Calculated properties

According to TASK, nitrogen substituting for oxygen together with added fluorine near the amorphous Al₂O₃/amorphous InGaZnO₄ interface (2.5 Å into the amorphous InGaZnO4 from interface 1) (remark: one site in one model; shallow levels aren't counted; includes a wider rearrangement of the stack) has a stable charge with the Fermi level at the VBM of amorphous InGaZnO4 of 2 e and a stable charge with the Fermi level at the CBM of amorphous InGaZnO4 of -2 e.

At the TASK level, oxygen-vacancy–nitrogen complex near the amorphous SiO₂/amorphous InGaZnO₄ interface (model no. 2) (3.2 Å into the amorphous InGaZnO4 from interface 1) (remark: one site in one model; shallow levels aren't counted) shows a stable charge with the Fermi level at the VBM of amorphous InGaZnO4 of 1 e and a stable charge with the Fermi level at the CBM of amorphous InGaZnO4 of -1 e.